Computed values

Calculations on In2NP (space group P-6m2) with optB88-vdW yield a Fermi velocity averaged over the Fermi surface of 2.266 10⁵ m/s.
Calculations on Si5C4Ge (space group I-4m2) (+1.5% uniaxial strain along [001], other dimensions held) with r²SCAN yield a mean nearest-neighbour (NN) spacing of 1.953 angstrom, a shortest Ge nearest-neighbour distance of 2.329 angstrom and a first-shell Ge bond distance (max.) of 2.329 angstrom.
Calculations on Ta4NBr (space group P4mm) with GGA-PBE yield a length of lattice vector a of 3.188 angstrom, a lattice constant c of 10.09 angstrom, a ρ of 13.25 g/cm^3 and a mean nearest-neighbour (NN) spacing of 2.498 angstrom.
With GGA-PBE, we obtain for InGaP2 (space group P3m1) (-3% uniaxial strain along [1-100]) an E_strained − E_unstrained of 6.821 meV atom⁻¹ and a longitudinal stress in uniaxial tension (+) or compression (−) of -3.011 GPa.
Calculations on In5P4As (space group Imm2) (+3% uniaxial strain along [010]) with GGA-PBE yield a first-shell P bond distance (max.) of 2.610 angstrom and an average lateral strain of -0.800 %.
Calculations on SrGd2AlP3 (space group Cmce) with PBE+U yield a formation energy of -1.0 eV per atom.
Calculations on InGaAl2N4 (space group I-4) (+2.4% uniaxial strain along [100]) with PET-MAD-S 1.6 (machine-learned potential) yield an E_strained − E_unstrained of 3.627 meV atom⁻¹ and a longitudinal stress in uniaxial tension (+) or compression (−) of 4.283 GPa.
With GW (G0W0@PBE), we obtain for LiGaBr4 (space group Cmmm) a calculated band gap E_g of 2.8 eV.